Calculated properties

At the DD-PBE0 on HSE06 geometries level, the complex formed by the Fe interstitial and a Zn substitutional in c-Si (charge state -1, total spin 3/2, approximate point group C3v) shows a total spin population on the Fe atoms of 2.57 electrons, a total spin population on the Si atoms of 0.37 electrons and a total spin population on the Zn atoms of 0.06 electrons.
According to HSE06, a Fe-for-Ti substitution in rutile (TiO₂) (net charge +2, S = 2 spin state, roughly Cs-symmetric) has a total spin population on the Fe atoms of 2.54 electrons, a total spin population on the O atoms of 1.51 electrons and a total spin population on the Ti atoms of -0.05 electrons.
According to DD-PBE0 on HSE06 geometries, the Fe interstitial in monoclinic HfO₂ (+3 charge state, S = 3/2, near-Ci symmetry) has a total spin population on the Fe atoms of 2.77 electrons, a total spin population on the Hf atoms of 0.00 electrons and a total spin population on the O atoms of 0.23 electrons.
According to DD-PBE0 on HSE06 geometries, a Fe-for-Si substitution in alpha-quartz SiO₂ (space group P3₂21, No. 154) (charge state -1, total spin 5/2, approximate point group C2) has a total spin population on the Fe atoms of 4.38 electrons, a total spin population on the O atoms of 0.58 electrons and a total spin population on the Si atoms of 0.05 electrons.